Calculated properties

Within GGA-PBEsol, a freestanding sheet of BiSb3Se4Te2 is found to have an ionisation energy of 5.55 eV.

Within PBE+D3(BJ), a freestanding sheet of Sb2Se2Te in R-3m (thickness of 2 layers) is found to have an effective mass of electrons of 0.10 m_e.

Within revPBE, the (001) surface plane of rutile vanadium dioxide in P4_2/mnm (5.6 Å thick layer) is found to have a work function φ of 4.50 eV. In the lab, VO2 (P21/c) shows a work function of 4.81 eV.

Within SevenNet-0 (machine-learned potential), a neutral scandium vacancy (V_Sc) (site 1 of 2) in Sc3InN4 in I4/mmm (32-site supercell, all Δμ = 0 relative to the elemental phases) is found to have a defect formation energy of 7.50 eV.

Within r2SCAN+D3(BJ), a (101) slab of Bi2O2Te (bismuth oxytelluride) (~8 Å thick, indexed on the ordered crystal's axes, outermost Bi replaced by Sb) is found to have an ionisation energy of 4.99 eV.

The (010) surface plane of B2NAs in C2/m (6.6 Å thick layer) was studied in GGA-PBE, where its E_surf equals 0.34 J/m².

Within r2SCAN+D3(BJ), the (010) surface plane of TlGaAlP3 in Imm2 (4.0 Å thick layer) is found to have an EA of 3.86 eV.

Within PBE+U+D3, a freestanding sheet of SnCuO2 in P4mm (layer number N = 1) (remark: doubtful) is found to have a work function φ of 4.86 eV.